{"formula": "K2LaBiSe4", "sg": "P2/m", "xc": "DFT (PBEsol)", "remark": "doubtful", "m_e* [m0]": 0.28}
{"formula": "cubic ordered Sn0.5Si2.5N4", "sg": "F-43m", "xc": "DFT-LDA", "m_e* [m0]": 0.44}
{"formula": "Ti2GeO6", "sg": "C2/c", "xc": "hybrid DFT (HSE06)", "m_e* [m0]": 1.52}
{"formula": "monoclinic ordered Cs1.5K0.5AgSb0.5As0.5", "sg": "Pm", "xc": "r2SCAN+SOC", "remark": "doubtful", "m_e* [m0]": 0.51}
{"formula": "orthorhombic Sr-Mg-Bi compound Sr2MgBi2", "sg": "Cmc21", "xc": "DFT (r2SCAN)", "m_e* [m0]": 0.09}
{"formula": "MgBi2Te4", "sg": "R-3m", "case": "sheet, 2 layers", "xc": "r2SCAN+rVV10", "m_e* [m0]": 0.12}
{"formula": "Zn3HgS3Te", "sg": "Amm2", "xc": "hybrid DFT (HSE06)", "m_e* [m0]": 0.15}
{"formula": "BaCuO4", "sg": "P-1", "xc": "DFT (PBEsol)", "remark": "doubtful", "m_e* [m0]": 2.32}
{"formula": "SnTeS4", "sg": "Pmn21", "case": "sheet, 3 layers", "xc": "TPSS", "m_e* [m0]": 0.44}
{"formula": "orthorhombic ordered Cs0.5Li0.5CuBr2", "sg": "I222", "xc": "DFT (PBEsol)", "m_e* [m0]": 0.55}
{"formula": "monoclinic ZrSn3S7Se", "sg": "Pm", "xc": "HSE06+D3", "m_e* [m0]": 0.50}
{"formula": "orthorhombic Ti2N2S", "sg": "Cmc21", "xc": "r2SCAN+D3(BJ)", "m_e* [m0]": 0.95}